Simulation summary

LDA predicts that KInS2 [I-42d] (remark: doubtful: it includes the strain energy of another functional's geometry) has a formation energy of -1.08 eV per atom.
PBE+U gives Fe5Li5Ni2O12 [#5] a formation energy of -1.83 eV per atom.
PET-OMAD-S (machine-learned potential) gives HfTi2TaSi8 [Pm] a formation energy of -0.60 eV per atom.
MACE-MPA-0 (machine-learned potential) predicts that CaCu5-type Ir5Th has a formation energy of -0.41 eV per atom.